Compound	Space group	System	Functional	DOS within ~0.4 eV of EF [states/eV per atom]
S4Se2Sn2Ta	-	Te_{S} (next to 3 Sn) in a sheet, 1/12 substitution	WC	0.265
BaCaO6Ta2	No. 123	F_{i}[0], supercell size: 30 atoms	HSE06	0.188
CuNbRh2	No. 123	-	HSE06	0.200
B4FeNb	No. 191	Ru_{Fe}, 1/4 substitution	AM05	0.366